GGA-PBEsol gives the (10-10) surface of CoNi2Al3 (P-3m1) (14.0 Å film) an electronic DOS in a window of about ±0.2 eV centered on the Fermi energy of 0.620 states/eV per atom.

DFT-LDA gives trigonal MnV2 (P-3m1) an electronic DOS in a window of about ±0.2 eV centered on the Fermi energy of 0.751 states/eV per atom and an average band velocity magnitude at EF of 4.081 10⁵ m/s.

GGA-PBEsol predicts that a (110) film of Zr2PtCu (about 9 Å thick, with Au for the outermost Cu) has an electronic DOS in a window of about ±0.2 eV centered on the Fermi energy of 0.888 states/eV per atom.

GGA-PBE gives the (1 0 0) surface plane of Z-phase CrNbN (thickness t = 6.0 Å) (remark: doubtful) an electronic DOS in a window of about ±0.2 eV centered on the Fermi energy of 0.818 states/eV per atom.

GGA-PBEsol gives the (001) surface of In (I4/mmm) (4.6 Å film) (remark: doubtful) an electronic DOS in a window of about ±0.2 eV centered on the Fermi energy of 0.811 states/eV per atom.

r2SCAN meta-GGA gives the (010) surface of Hf3ZrN4 (C2/m) (6.4 Å film) an electronic DOS in a window of about ±0.2 eV centered on the Fermi energy of 0.455 states/eV per atom.

GGA-PBEsol predicts that the (1 0 0) surface plane of tetragonal CoTiZrSi2 (I-4m2) (thickness t = 3.8 Å) has an electronic DOS in a window of about ±0.2 eV centered on the Fermi energy of 0.954 states/eV per atom.

r²SCAN+rVV10 gives a 2D sheet of brucite-type H2CoO2 (3-layer-thick film) (remark: doubtful: the average over energy may be far from the value at the Fermi level itself, and can even change the other way) an electronic DOS in a window of about ±0.2 eV centered on the Fermi energy of 0.993 states/eV per atom.

GGA-PBE gives the (0 1 0) surface plane of orthorhombic ScGdSi2 (Amm2) (thickness t = 8.3 Å) an electronic DOS in a window of about ±0.2 eV centered on the Fermi energy of 0.956 states/eV per atom, a spin polarisation in the vicinity of the Fermi level of -21.01 % and a highest spin magnetic moment among all atomic sites of 7.036 μB.

DFT-LDA gives the (1 0 0) surface plane of tetragonal ZrCo2Si2 (I4/mmm) (thickness t = 3.7 Å) an electronic DOS in a window of about ±0.2 eV centered on the Fermi energy of 0.929 states/eV per atom.

GGA-PBE gives the (1 1 0) surface plane of cubic VN (F-43m) (thickness t = 4.6 Å) an electronic DOS in a window of about ±0.2 eV centered on the Fermi energy of 0.842 states/eV per atom.

GGA-PBEsol gives the (11-20) surface plane of rhombohedral GaCu2Ba (R-3m) (thickness t = 8.7 Å) an electronic DOS in a window of about ±0.2 eV centered on the Fermi energy of 0.710 states/eV per atom.